Simulation summary

compound	symmetry	method	mean Hf–neighbor distance (4 nearest neighbors) [Å]
HfSn3Ge2Si2O16	P1	GGA-PBEsol	1.937